First-principles data

1. hexagonal Cu3LaGe2 (P63/mmc, hexagonal), gallium substituting for germanium (Ga_Ge), 1 in 12: MS1 density of states within about 0.4 eV of the Fermi energy 0.388 states/eV per atom
2. monoclinic Sc3Sb2Te (C2/m, monoclinic): PET-MAD-S 1.6 (machine-learned potential) (remark: without LO-TO splitting) highest optical phonon frequency at Γ 201 cm⁻¹